DFT (r2SCAN) run on Al3Ga2Mg2 (100) surface in C2/m, t_film = 9.5 Å finished: mean distance to the nearest neighbour = 2.671 Å, distance between the film's outermost nuclei = 7.875 Å, shortest distance between two atoms = 2.581 Å
DFT (r2SCAN) run on AuCuNi3Sn2 (010) surface in Cm, t_film = 5.9 Å finished: mean distance to the nearest neighbour = 2.454 Å, distance between the film's outermost nuclei = 4.132 Å, shortest distance between two atoms = 2.362 Å